Na2AgPaSe4 in P2/m by r2SCAN+rVV10 shifted to the HSE06 gap -> refractive index at 589 nm (along b) 2.37, refractive index at 589 nm (nearly perpendicular to the ab plane) 2.66, refractive index at 589 nm (at 6° from a) 3.79
CuTl2PSe4 in I-4 by r2SCAN+rVV10 shifted to the HSE06 gap -> refractive index at 589 nm (across c) 3.81, refractive index at 589 nm (along c) 3.47